r²SCAN shifted to the HSE06 gap predicts that orthorhombic silver nitrate has a direct absorption onset at α = 1 μm⁻¹ of 4.15 eV, a theoretical absorption edge offset above E$_g$ of 0.36 eV, a direct absorption onset at α = 10 μm⁻¹ of 4.63 eV, a direct absorption coefficient at 589 nm of 0.00 per μm and a limiting efficiency of a 0.5-micrometre-thick solar cell based on the direct absorption spectrum of 0.0 %.
r²SCAN+U+rVV10 shifted to the HSE06 gap gives (NH$_4$)$_2$Mn$_3$(P$_2$O$_7$)$_2$·2H$_2$O in P2$_1$/c, monoclinic a direct absorption onset at α = 1 μm⁻¹ of 6.31 eV, a theoretical absorption edge offset above E$_g$ of 1.19 eV, a direct absorption onset at α = 10 μm⁻¹ of 8.24 eV, a direct absorption coefficient at 589 nm of 0.00 per μm and a limiting efficiency of a 0.5-micrometre-thick solar cell based on the direct absorption spectrum of 0.0 %.
r²SCAN+rVV10 shifted to the HSE06 gap predicts that C$_2$H$_{14}$N$_2$O$_{16}$P$_4$Sc$_2$ in P2/c, monoclinic has a direct absorption onset at α = 1 μm⁻¹ of 7.26 eV, a theoretical absorption edge offset above E$_g$ of 0.05 eV, a direct absorption onset at α = 10 μm⁻¹ of 7.48 eV, a direct absorption coefficient at 589 nm of 0.00 per μm and a limiting efficiency of a 0.5-micrometre-thick solar cell based on the direct absorption spectrum of 0.0 %.
r²SCAN+rVV10 shifted to the HSE06 gap gives Ca$_2$Se$_4$Si in P2$_1$/m, monoclinic a direct absorption onset at α = 1 μm⁻¹ of 3.30 eV, a theoretical absorption edge offset above E$_g$ of 0.51 eV, a direct absorption onset at α = 10 μm⁻¹ of 3.96 eV, a direct absorption coefficient at 589 nm of 0.00 per μm and a limiting efficiency of a 0.5-micrometre-thick solar cell based on the direct absorption spectrum of 2.4 %.